Calculations on the (100) face of NiCo2 in I4/mmm (6.1-Å-thick slab) with MS1 (remark: doubtful: it includes the strain energy of another functional's geometry) yield a surface energy of 2.6 J/m2. With r2SCAN+rVV10+SOC, we obtain for the (110) face of Pb4Mg3Se7 in C2/m (8.0-Å-thick slab) (remark: doubtful: it includes the strain energy of another functional's geometry) a surface energy of 0.5 J/m2. With PET-MAD-S 1.6 (machine-learned potential), we obtain for the (110) face of AlRhRuSi in F-43m (4.2-Å-thick slab) a surface energy of 2.1 J/m2. With r2SCAN, we obtain for the (11-20) face of InBaGe in P3m1 (11.4-Å-thick slab) a surface energy of 0.6 J/m2.